{"compound": "Ba3Zn2Sb4", "space_group": "C2/m", "system": "(20-1) surface plane", "method": "r²SCAN+rVV10", "surface energy per unit area [J/m2]": 0.52}
{"compound": "Y2SiP", "space_group": "Cmcm", "system": "(101) surface plane", "method": "DFT (r2SCAN)", "surface energy per unit area [J/m2]": 0.94}
{"compound": "RbPb2Sn2", "space_group": "I4/mmm", "system": "(213) surface plane", "method": "r²SCAN+rVV10", "remark": "perhaps lowered by a distortion", "surface energy per unit area [J/m2]": 0.40}
{"compound": "GaPO4", "space_group": "C2221", "system": "(110) surface", "method": "DFT (r2SCAN)", "surface energy per unit area [J/m2]": 1.00}
{"compound": "Fe6Zn2C", "space_group": "P4/mmm", "system": "(112) surface plane", "method": "DFT (r2SCAN)", "surface energy per unit area [J/m2]": 2.12}
{"compound": "Ag2MgGeO4", "space_group": "Pc", "system": "(110) surface", "method": "DFT (r2SCAN)", "surface energy per unit area [J/m2]": 0.77}
{"compound": "wallisite (TlPbCuAs2S5)", "system": "(010) surface plane", "method": "r²SCAN+rVV10", "surface energy per unit area [J/m2]": 0.32}
{"compound": "spinel ZnCo2O4", "system": "(311) surface plane, no spin", "method": "DFT (r2SCAN)", "remark": "may be polar", "surface energy per unit area [J/m2]": 2.15}
{"compound": "Gd3GaO", "space_group": "Pnma", "system": "(010) surface", "method": "DFT (r2SCAN)", "surface energy per unit area [J/m2]": 1.12}
{"compound": "Pd5HgZn2", "space_group": "I4/mmm", "system": "(116) surface", "method": "r²SCAN+rVV10", "surface energy per unit area [J/m2]": 1.71}
{"compound": "Ni3Si", "space_group": "Pm-3n", "system": "(321) surface, no spin", "method": "DFT (r2SCAN)", "surface energy per unit area [J/m2]": 1.55}
{"compound": "Ba6CeO8", "space_group": "Fm-3m", "system": "(100) surface", "method": "DFT (r2SCAN)", "surface energy per unit area [J/m2]": 0.46}
{"compound": "Hf2Si", "space_group": "I4/mcm", "system": "(321) surface", "method": "DFT (r2SCAN)", "surface energy per unit area [J/m2]": 2.47}
{"compound": "Tl2CdGeTe4", "space_group": "I-42m", "system": "(110) surface plane", "method": "DFT (r2SCAN)", "surface energy per unit area [J/m2]": 0.16}
{"compound": "Tl3AsS3", "space_group": "Cm", "system": "(20-1) surface", "method": "r²SCAN+rVV10", "surface energy per unit area [J/m2]": 0.18}
{"compound": "Cr3IrN", "space_group": "Pm-3m", "system": "(310) surface", "method": "DFT (r2SCAN)", "surface energy per unit area [J/m2]": 2.35}